DFT results

Y4GaN5 (C2/m) was studied in r2SCAN meta-GGA, where its cell volume per atom equals 14 Å3/atom.
Ba2Cd2O2SeTe (P3m1) was studied in DFT (PBEsol) (remark: doubtful), where its static dielectric constant κ equals 12.
Within rMS-RPBEl, Mg2InN (P63/mmc, hexagonal) is found to have a D(E) averaged from about 0.2 eV below to about 0.2 eV above EF of 0.272 states/eV per atom.
Within WC, Ni3S (Cmcm, orthorhombic) is found to have a D(E) averaged from about 0.2 eV below to about 0.2 eV above EF of 0.910 states/eV per atom.
CsBeBrCl2 (Cc, monoclinic) (uniaxial [100] strain of +2.4%, laterally clamped) was studied in PET-OMat-S (machine-learned potential), where its strain energy per atom equals 1.080 meV per atom and its uniaxial stress (+ tensile, − compressive) equals 0.398 GPa.
Within DFT (PBEsol), ZrAl3-type Pd3In (I4/mmm) (+1% biaxial strain in the (100) plane) is found to have a strain energy per atom of 1.849 meV per atom and a mean in-plane normal stress in the tension-positive convention of 1.831 GPa.
Within DFT (PBEsol), La4N2S3 (C2/c, monoclinic) (ε_[010] = -1.5%, uniaxial) is found to have a softest optical mode frequency at q = 0 (negative if unstable) of 69.26 1/cm, an average ε∞ of 7.309 and a directionally averaged long-wavelength refractive index of 2.704.
InB5P3Sb3 (P3m1, trigonal) was studied in r2SCAN meta-GGA, where its cell volume per atom equals 17 Å3/atom.